Task: estimate the rev-vdW-DF2 result for HfO3 in Cmcm, orthorhombic (-1% biaxial strain in the (010) plane).
Answer: CBM effective mass 0.97 mₑ

Q: What does PET-OMat-S (machine-learned potential) give for Ti2MoSi2 in P4/mbm, tetragonal?
A: The wavenumber of the lowest-lying optical phonon at the Brillouin zone centre (negative if imaginary) is 131.0 cm-1.

Q: What does rev-vdW-DF2 give for Sn2PtSe6 in C2/m, monoclinic (-1% biaxial strain in the (001) plane)?
A: The volume is 24.1 Å³/atom.

Task: estimate the PBEsol result for ordered In0.25Al0.75Sb0.625As0.375 in P3m1, trigonal (-1.5% biaxial strain in the (0001) plane).
Answer: optical reflectance for 589 nm light 39.66 %, 589 nm refractive index 4.359, imaginary refractive index (589 nm) 0.420, 193 nm refractive index 0.929 and imaginary refractive index (193 nm) 2.316